Simulation summary

Q: What does DFT (r2SCAN) give for Zn5S3SeTe in R3m, No. 160 (remark: doubtful)?
A: The lattice thermal conductivity parallel to c (300 K) is 6.638 W m-1 K-1.

Task: estimate the HSE06+D3(BJ) result for CdSbSe3 in R-3, No. 148.
Answer: electron effective mass m* 0.15 m₀

Q: What does GAM give for Rb3ScAl2Sb3H3 in R3, No. 146?
A: The electron effective mass m* is 0.86 m₀.

Q: What does rSCAN give for Ba2AsCl in R-3m, No. 166 (at the lattice parameters of Ba2PCl)?
A: The calculated band gap is 1.25 eV.

Q: What does hybrid DFT (HSE06) give for SrCoSi in P4/nmm, No. 129?
A: The atomic volume is 22.7 Å^3/atom.

Q: What does PET-OMat-S (machine-learned potential) give for Zr2Co3Al in R-3m, No. 166?
A: The G_VRH is 75.70 GPa, the VRH-averaged elastic modulus E is 196.1 GPa, the elastic stiffness constant C11 is 293.0 GPa, the elastic stiffness constant C12 is 74.18 GPa, the elastic stiffness constant C13 is 105.8 GPa and the elastic stiffness constant C33 is 281.4 GPa.

Q: What does DFT-PBEsol give for RuCoAl in Cmcm, No. 63?
A: The atomic volume is 12.5 Å^3/atom.

Q: What does GFN1-xTB (tight binding) give for SnSi3Ge6 in Cm, No. 8 (sheared by +3.38% between the [010] and [100] axes)?
A: The lowest zone-centre optic mode frequency (negative when imaginary) is 38.73 1/cm.

Q: What does DFT-PBEsol give for CaS2 in Immm, No. 71?
A: The E_form is -1.33 eV atom⁻¹.

Q: What does r²SCAN+rVV10 give for ZrMo2O8 in C2/m, No. 12 (sheared by +2.25% between the [100] and [010] axes)?
A: The strain energy is 0.979 meV per atom and the τ is 0.966 GPa.

Q: What does EAM (force field) give for CuAg8 in I4/mmm, No. 139?
A: The bulk modulus B is 112 GPa.

Q: What does hybrid DFT (HSE06) give for MgZn2Te3 in C2221?
A: The calculated lowest direct band-gap energy E_dir is 2.473 eV.